Ru(0001) (clean surface), H2 adsorbed on a full inhibitor layer of 3-hexyne (bound by hexyne → C6H9* + ½ H2; 3.2 per nm²), 1.57 nm² surface unit cell / rev-vdW-DF2//r2SCAN+rVV10 (remark: r2SCAN+rVV10 missed its lab check on layers' densities and losses) / molecular adsorption energy (negative if bound) -0.06 eV
amorphous Si3N4 with 4.3 NH2 and 4.3 NH per nm², HfCl4 adsorbed on a full inhibitor layer of methanesulfonic acid (bound by MeSO3H + NH2* → CH3SO3* + NH3; 3.4 per nm²), less one molecule per cell,, 1.16 nm² cell / HSE06-D3(BJ)//r2SCAN+rVV10 (remark: not checked against measurements; a better pose may have been missed; one patch of a glass that a learned potential made; the slab has a lower form) / molecular adsorption energy (negative if bound) -1.34 eV
amorphous SiO2 with 4.1 OH per nm², MoCl5 adsorbed on a full inhibitor layer of 1,3-dimethylimidazol-2-ylidene (bound by IMe + H* → C5H9N2*; 0.7 per nm²), 1.45 nm² cell / r2SCAN+rVV10 (remark: not checked against measurements; includes a rearrangement of the surface; one patch of a glass that a learned potential made; the slab has a lower form) / molecular adsorption energy (negative if bound) -2.20 eV
bare W(110), dichlorobis(cyclopentadienyl)hafnium adsorbed on a full inhibitor layer of acetic acid (bound by AcOH → C2H3O2* + ½ H2; 7.4 per nm²), less one molecule per cell,, 1.48 nm² cell / optB88-vdW//r2SCAN+rVV10 (remark: not checked against measurements) / molecular adsorption energy (negative if bound) -0.56 eV
a-Al2O3 with an OH site density of 7.2 sites/nm², MoOCl4 adsorbed on a full inhibitor layer of aniline (bound by aniline + OH* → C6H6N* + H2O; 4.5 per nm²), 1.11 nm² surface unit cell / HSE06-D3(BJ)//r2SCAN+rVV10 (remark: not checked against measurements; its electronic state is in doubt; one patch of a glass that a learned potential made; the adsorbed precursor is ionized, so this holds only at about one per cell; the slab has a lower form) / molecular adsorption energy (negative if bound) -0.74 eV